formula & symmetry & functional & result \\
\hline
Li2AgTcCl8 & C2/m, No. 12 & r²SCAN & number of electrons in occupied 4d states per Ag atom 9.5; band center ε_4d − E_VBM of occupied Ag states -3.14 eV; number of electrons in occupied 4d states per Tc atom 5.1; band center ε_4d − E_VBM of occupied Tc states -3.29 eV; number of electrons in occupied 3p states per Cl atom 5.5; band center ε_3p − E_VBM of occupied Cl states -2.48 eV \\
Zr2PdPt & Pmn2_1, No. 31 & r²SCAN & number of electrons in occupied 4d states per Zr atom 2.9; mean energy of the filled zirconium 4d states measured from the Fermi level -2.54 eV; number of electrons in occupied 4d states per Pd atom 9.2; mean energy of the filled palladium 4d states measured from the Fermi level -3.97 eV; number of electrons in occupied 5d states per Pt atom 8.8; mean energy of the filled platinum 5d states measured from the Fermi level -4.21 eV \\
Gd2H4Te & R-3m, No. 166 & r²SCAN & number of electrons in occupied 5d states per Gd atom 2.0; band center ε_5d − E_VBM of occupied Gd states -3.12 eV; number of electrons in occupied 4f states per Gd atom 7.1; band center ε_4f − E_VBM of occupied Gd states -4.91 eV; number of electrons in occupied 1s states per H atom 1.2; band center ε_1s − E_VBM of occupied H states -3.58 eV \\
PbH2F6 & C2/c, No. 15 & r²SCAN+rVV10 & number of electrons in occupied 2p states per F atom 5.5; band center ε_2p − E_VBM of occupied F states -1.44 eV \\
GdPdAl & P-62m & r²SCAN & number of electrons in occupied 3p states per Al atom 2.2; mean energy of the filled aluminum 3p states measured from the Fermi level -2.54 eV \\
LiLaBi & P6_3/mmc, No. 194 & r²SCAN+rVV10 & number of electrons in occupied 6p states per Bi atom 3.9; mean energy of the filled bismuth 6p states measured from the Fermi level -2.82 eV \\
Y2Co(SO4)2(TeO3)2 & P-1, No. 2 & r²SCAN+U & number of electrons in occupied 4d states per Y atom 1.1; band center ε_4d − E_VBM of occupied Y states -4.07 eV; number of electrons in occupied 3d states per Co atom 7.2; band center ε_3d − E_VBM of occupied Co states -2.26 eV; number of electrons in occupied 5s states per Te atom 1.3; band center ε_5s − E_VBM of occupied Te states -8.33 eV \\
Eu3InO & Pm-3m & r²SCAN+rVV10 & number of electrons in occupied 5p states per In atom 2.1; mean energy of the filled indium 5p states measured from the Fermi level -0.99 eV; number of electrons in occupied 2p states per O atom 4.8; mean energy of the filled oxygen 2p states measured from the Fermi level -4.67 eV \\
PuHfO3 & Pnma, No. 62 & r²SCAN+U & number of electrons in occupied 2p states per O atom 4.8; band center ε_2p − E_VBM of occupied O states -6.21 eV \\
Li2FeGaO4 & P2/m, No. 10 & r²SCAN+U & number of electrons in occupied 2p states per O atom 5.1; band center ε_2p − E_VBM of occupied O states -2.79 eV \\
CaBi2Ta2O9 & C2/m & r²SCAN & number of electrons in occupied 2p states per O atom 5.0; band center ε_2p − E_VBM of occupied O states -2.48 eV \\
PdH2S4O14 & P2_1/c, No. 14 & r²SCAN+rVV10 & number of electrons in occupied 2p states per O atom 4.7; band center ε_2p − E_VBM of occupied O states -4.05 eV \\